## YAg4Ga2 in Cmmm
r²SCAN results
volume: 19 Å³/atom

## Hf5Zr5Sn6 in Amm2
r²SCAN results
volume: 22 Å³/atom